Formula; Symmetry; Functional; Result
monoclinic RbLiMgO₂; #12; r²SCAN shifted to the HSE06 gap; "long-wavelength refractive index 1.68; high-frequency dielectric constant 2.81; refractive index at 589 nm 1.70; long-wavelength birefringence 0.034; birefringence Δn at 589 nm 0.037; Abbe number Vd 41"
monoclinic LiLa₂TaO₆; #14; r²SCAN shifted to the HSE06 gap; "long-wavelength refractive index 2.06; high-frequency dielectric constant 4.23; refractive index at 589 nm 2.10; long-wavelength birefringence 0.032; birefringence Δn at 589 nm 0.034; Abbe number Vd 38"
monoclinic C₁₈H₆Ag₂N₁₄; #14; r²SCAN+rVV10 shifted to the HSE06 gap; "long-wavelength refractive index 1.95; high-frequency dielectric constant 3.82; refractive index at 589 nm 1.80; long-wavelength birefringence 0.464; birefringence Δn at 589 nm 0.428; direct-transition absorption onset at α = 1 × 10⁴ cm⁻¹ 1.91 eV"
Cs3RbNa2As2; P3m1; r²SCAN+rVV10 shifted to the HSE06 gap; "long-wavelength refractive index 2.63; high-frequency dielectric constant 6.89; refractive index at 589 nm 3.25; long-wavelength birefringence 0.081; birefringence Δn at 589 nm 0.124; direct-transition absorption onset at α = 1 × 10⁴ cm⁻¹ 1.19 eV"
monoclinic C₄H₃N₅O₃; #14; r²SCAN+rVV10 shifted to the HSE06 gap; "long-wavelength refractive index 1.99; high-frequency dielectric constant 3.95; refractive index at 589 nm 2.24; long-wavelength birefringence 0.618; birefringence Δn at 589 nm 1.051; direct-transition absorption onset at α = 1 × 10⁴ cm⁻¹ 2.53 eV"
monoclinic Hg₃USe₂F₆; #12; r²SCAN+rVV10 shifted to the HSE06 gap; "long-wavelength refractive index 2.51; high-frequency dielectric constant 6.30; refractive index at 589 nm 2.38; long-wavelength birefringence 0.399; birefringence Δn at 589 nm 0.569; direct-transition absorption onset at α = 1 × 10⁴ cm⁻¹ 0.96 eV"
orthorhombic BaSr₂IrO₅; #71; r²SCAN shifted to the HSE06 gap; "long-wavelength refractive index 3.24; high-frequency dielectric constant 10.5; long-wavelength birefringence 2.605; birefringence Δn at 589 nm 1.952; direct-transition absorption onset at α = 1 × 10⁴ cm⁻¹ 1.42 eV; calculated blueshift of the absorption onset from the bandgap 0.08 eV"
RbHgIF2; P21/m; r²SCAN shifted to the HSE06 gap + spin-orbit coupling; "long-wavelength refractive index 1.79; high-frequency dielectric constant 3.21; refractive index at 589 nm 1.84; long-wavelength birefringence 0.262; birefringence Δn at 589 nm 0.307; Abbe number Vd 19"
wolframite-type ZnMoO₄; -; r²SCAN shifted to the HSE06 gap; "long-wavelength refractive index 2.38; high-frequency dielectric constant 5.64; refractive index at 589 nm 2.48; long-wavelength birefringence 0.197; birefringence Δn at 589 nm 0.229; Abbe number Vd 17"
monoclinic Sr₃N₂; #12; r²SCAN shifted to the HSE06 gap; "long-wavelength refractive index 2.43; high-frequency dielectric constant 5.89; refractive index at 589 nm 2.76; long-wavelength birefringence 0.105; birefringence Δn at 589 nm 0.164; direct-transition absorption onset at α = 1 × 10⁴ cm⁻¹ 2.30 eV"
cubic Co₄SnSe₈; #216; r²SCAN shifted to the HSE06 gap; "long-wavelength refractive index 4.59; high-frequency dielectric constant 21.1; refractive index at 589 nm 2.96; direct-transition absorption onset at α = 1 × 10⁴ cm⁻¹ 0.50 eV; calculated blueshift of the absorption onset from the bandgap 0.05 eV; direct-transition absorption onset at α = 10 × 10⁴ cm⁻¹ 0.81 eV"
orthorhombic C₂H₅N₂Cl; #36; r²SCAN+rVV10 shifted to the HSE06 gap; "long-wavelength refractive index 1.64; high-frequency dielectric constant 2.68; refractive index at 589 nm 1.66; long-wavelength birefringence 0.209; birefringence Δn at 589 nm 0.221; Abbe number Vd 50"
triclinic C₁₁H₈ClN₃O; #2; r²SCAN+rVV10 shifted to the HSE06 gap; "long-wavelength refractive index 1.87; high-frequency dielectric constant 3.51; refractive index at 589 nm 1.95; long-wavelength birefringence 0.596; birefringence Δn at 589 nm 0.715; Abbe number Vd 13"
monoclinic Cs₂YAcS₄; #10; r²SCAN+rVV10 shifted to the HSE06 gap; "long-wavelength refractive index 2.12; high-frequency dielectric constant 4.49; refractive index at 589 nm 2.21; long-wavelength birefringence 0.063; birefringence Δn at 589 nm 0.080; Abbe number Vd 16"
trigonal CeNiCl₆; #162; r²SCAN+U+rVV10 shifted to the HSE06 gap; "long-wavelength refractive index 1.92; high-frequency dielectric constant 3.70; refractive index at 589 nm 2.02; long-wavelength birefringence 0.190; birefringence Δn at 589 nm 0.243; Abbe number Vd 10"
orthorhombic SrMgF₄; #36; r²SCAN shifted to the HSE06 gap; "long-wavelength refractive index 1.43; high-frequency dielectric constant 2.05; refractive index at 589 nm 1.44; long-wavelength birefringence 0.015; birefringence Δn at 589 nm 0.015; Abbe number Vd 110"